We ran SevenNet-0 (machine-learned potential) on iron gallium silicide (Fe<sub>5</sub>Ga<sub>2</sub>Si) (I4/mmm) (biaxially strained by -0.75% in the (001) plane) and found that its strain energy per atom is 0.409 meV atom⁻¹ and its mean in-plane stress (negative in compression) is -0.717 GPa. When LaZnGeI (R-3m) (+1.2% biaxial strain in the (0001) plane) is calculated with rev-vdW-DF2, the strain energy per atom is 2.037 meV atom⁻¹ and the mean in-plane stress (negative in compression) is 1.108 GPa. When Si<sub>2</sub>CN<sub>4</sub> (Aea2) (biaxially strained by -3% in the (010) plane) is calculated with DFT-PBEsol, the strain energy per atom is 12.58 meV atom⁻¹ and the mean in-plane stress (negative in compression) is -5.099 GPa. When chromium cobalt germanide (CrCo<sub>2</sub>Ge) (Fm-3m) ((110) plane strained biaxially by -4.5%, remaining dimensions unchanged) is calculated with PET-OMat-S (machine-learned potential), the strain energy per atom is 78.31 meV atom⁻¹ and the mean in-plane stress (negative in compression) is -26.61 GPa. We ran PET-OMat-S (machine-learned potential) on titanium molybdenum nitride (TiMoN) (I4<sub>1</sub>md) (under uniaxial strain of -1% in the [110] direction) and found that its strain energy per atom is 0.685 meV atom⁻¹ and its σ (uniaxial, tension positive) is -1.734 GPa. When beta-CuCNS (R3m) (biaxially strained by -1% in the (10-10) plane) is calculated with PET-OMat-S (machine-learned potential), the strain energy per atom is 1.384 meV atom⁻¹ and the mean in-plane stress (negative in compression) is -1.321 GPa. When sodium chromate(VI) (R-3) (biaxially strained by -0.5% in the (0001) plane) is calculated with DFT-r2SCAN, the strain energy per atom is 0.185 meV atom⁻¹ and the mean in-plane stress (negative in compression) is -0.396 GPa. We ran MACE-MPA-0 (machine-learned potential) on Ru3Ni2Al5 (P2/m) (+1.5% biaxial strain in the (001) plane) and found that its strain energy per atom is 5.911 meV atom⁻¹ and its mean in-plane stress (negative in compression) is 4.729 GPa. When Mg<sub>3</sub>Cd<sub>3</sub>S<sub>2</sub>Se<sub>4</sub> (P3m1) (under uniaxial strain of -3% in the [11-20] direction) is calculated with PET-OMAD-S (machine-learned potential), the strain energy per atom is 3.111 meV atom⁻¹ and the σ (uniaxial, tension positive) is -1.304 GPa. We ran PET-OMat-S (machine-learned potential) on Ta<sub>2</sub>Mo<sub>5</sub> intermetallic (R-3m) ((10-10) plane strained biaxially by +2%, remaining dimensions unchanged) and found that its strain energy per atom is 20.65 meV atom⁻¹ and its mean in-plane stress (negative in compression) is 9.628 GPa. We ran DFT-PBEsol on Hg2Cd4S3Se3 (P3m1) (+0.8% biaxial strain in the (0001) plane) and found that its strain energy per atom is 0.804 meV atom⁻¹ and its mean in-plane stress (negative in compression) is 0.712 GPa. We ran r²SCAN-L on TiRh intermetallic (P4/mmm) (biaxially strained by -2% in the (001) plane) (remark: doubtful) and found that its strain energy per atom is 8.934 meV atom⁻¹.